Simulation summary

| Crystal | System | Method | Remark | Result |
|---|---|---|---|---|
| amorphous In-Ga-Zn-O (In:Ga:Zn = 4:2:3) | O atom (bonded to 3 In and 1 Zn; 3.93 Å from the defect) at interstitial H (charge +1; as a hydroxyl; nearest metals Ga at 2.4 Å, In at 2.7 Å, Ga at 2.8 Å, In at 2.8 Å and In at 2.8 Å) | LAK on r²SCAN geometries | such values missed their lab check; a learned potential made the glass | nuclear quadrupole coupling constant C_Q of ¹⁷O -1.95 MHz |
| gaseous Ru(NH2) | name: amidoruthenium | CCSD(T)//ωB97X-D3(BJ) | not checked against measurements; a ground state's spin is unsure | adiabatic electron affinity (AEA) 0.91 eV; vertical photodetachment energy of the anion 0.92 eV |
| melt-quenched amorphous InGaZnO4 (quench rate 270 K/ps) | O atom (bonded to 1 In, 1 Ga and 2 Zn; 3.69 Å from the defect) at an O vacancy holding two H (charge 0; as two H on metals; the missing O was bonded to 2 In and 2 Ga; nearest metals Ga at 1.8 Å, In at 2.1 Å, Ga at 2.4 Å, In at 2.5 Å and In at 3.6 Å) | r²SCAN | not checked against measurements; a learned potential made the glass; with the core hole its sign may differ | ΔE_B(O 1s, initial state) with respect to the pristine-film O average 0.60 eV; initial-state ΔBE(O 1s) vs. the same atom without the defect 0.22 eV |
| rutile TiO2 with 1 Ge for Ti in 8 formula units | (101) film clamped to the lattice of MoO2, space group P1, the ideal rutile cell's axes | GGA-PBEsol | not checked against measurements | lattice parameter a 4.643 angstrom; length of lattice vector b 4.846 angstrom; c 2.905 angstrom; formula unit volume V_fu 32.64 Å^3; largest departure of a unit-cell angle from 90° 2.6 deg |